crystal & system & functional & remark & electric quadrupole interaction constant C_Q(⁶⁷Zn) [MHz] & η$_Q$ \\
\hline
a-InGaZnO$_4$ model prepared by cooling at 3 K/ps & Zn atom (bonded to 4 O; 2.84 Å from the defect) at an O vacancy holding two H (charge 0; as two H on metals; the missing O was bonded to 1 In, 1 Ga and 1 Zn; nearest metals Zn at 2.1 Å, In at 2.1 Å, Zn at 2.7 Å, Ga at 3.0 Å and Ga at 3.1 Å) & DFT-r2SCAN & such values missed their lab check; a learned potential made the glass & 21.7 & 0.61 \\